Computed values

With SevenNet-0 (machine-learned potential), we obtain for CaCu<sub>2</sub>SiS<sub>4</sub> (No. 121) a volume per atom of 20 Å³/atom.

Calculations on ScZrRu<sub>2</sub> (No. 139) with r2SCAN yield a volume per atom of 17 Å³/atom.

Calculations on ZrNb2C2 (R-3m) with r2SCAN+D3(BJ)+SOC yield a volume per atom of 14 Å³/atom.

With SevenNet-0 (machine-learned potential), we obtain for RbHgScF<sub>6</sub> (No. 149) a volume per atom of 20 Å³/atom.